Simulation summary

Within PBEsol on HSE06 geometries, Hf-site Fe in hafnium orthosilicate (I4_1/amd, tetragonal) (charge 0, spin 3, about C1 symmetry, nucleus: Fe with 6 O at 1.99 to 2.14 Å, part of the defect and with the most spin) (remark: transition-metal guests' couplings missed their lab check; the ground state is unsure; not a gapped ground state in this method; the orbital term is left out, and may be large) is found to have an isotropic component of the ⁵⁷Fe A tensor of -14.8 MHz and an iron-57 axial hyperfine constant (A∥ − A_iso)/2 of 0.19 MHz.
Within HSE06, C on O's site next to Fe on Ga's site in β-Ga2O3 (C2/m) (charge +3, spin 2, on the Ga site with 6 O at a mean 2.00 Å and the O site with 3 Ga at a mean 1.87 Å, about Cs symmetry, nucleus: Fe with 3 O at 1.97 to 2.15 Å and 1 C at 2.49 Å, part of the defect and with the most spin) (remark: transition-metal guests' couplings missed their lab check; the orbital term is left out, and may be large) is found to have an isotropic component of the ⁵⁷Fe A tensor of -9.12 MHz and an iron-57 axial hyperfine constant (A∥ − A_iso)/2 of 6.09 MHz.
Substitutional Fe in diamond (carbon) (charge +1, spin 1/2, about D2d symmetry, nucleus: Fe with 4 C at 1.75 Å, part of the defect and with the most spin) was studied in r2SCAN on HSE06 geometries (remark: transition-metal guests' couplings missed their lab check; the orbital term is left out, and may be large), where its isotropic component of the ⁵⁷Fe A tensor equals 4.48 MHz and its iron-57 axial hyperfine constant (A∥ − A_iso)/2 equals 19.3 MHz.
Ga-site Zn adjacent to Ga-site Fe in gallium(III) nitride (charge 0, spin 2, about C1 symmetry, nucleus: Fe with 4 N at 1.87 to 1.95 Å, part of the defect and with the most spin) was studied in r2SCAN on HSE06 geometries (remark: transition-metal guests' couplings missed their lab check; the orbital term is left out, and may be large), where its isotropic component of the ⁵⁷Fe A tensor equals -10.8 MHz and its iron-57 axial hyperfine constant (A∥ − A_iso)/2 equals 2.14 MHz.